Calculated properties

We ran r2SCAN on TaSn$_{2}$ intermetallic [No. 140] and found that its a is 6.943 Å, its c is 5.547 Å, its ρ is 10.39 g cm⁻³, its ⟨d$_{NN}$⟩ is 2.897 Å and its mean nearest-neighbour (NN) distance of tin for a coordination number of 15 is 3.367 Å.
We ran r2SCAN on strontium zinc oxide (SrZnO$_{2}$) [No. 152] and found that its a is 5.681 Å, its c is 6.516 Å, its ρ is 5.060 g cm⁻³ and its ⟨d$_{NN}$⟩ is 2.051 Å.